Calculated properties

Cs2Sn2Cl3I3 in P-4m2 by GGA-PBEsol -> E_form -1.3 eV/atom
NbWAl10 in P312 by LAK (remark: doubtful: it includes the strain energy of another functional's geometry) -> E_form -0.2 eV/atom
TmNi9Si2 in I41/amd by GGA-PBE -> E_form -0.5 eV/atom
CoAgSn2 in Pmn21 by GGA-PBE -> E_form 0.1 eV/atom